Within BLYP, CaCrMnP2 (space group I-4m2) (remark: doubtful: it includes the strain energy of another functional's geometry) is found to have a formation energy of -0.6 eV/atom. Within SevenNet-0 (machine-learned potential), orthorhombic Al3As2BSb2 (space group No. 38) is found to have a formation energy of -0.1 eV/atom.